Computed values

K2CuVS4 in Fddd; r2SCAN+rVV10; energy separation ΔE to the next valence band 0.00 eV
niobium(V) fluoride in Pnma; r2SCAN+rVV10; energy separation ΔE to the next valence band 0.00 eV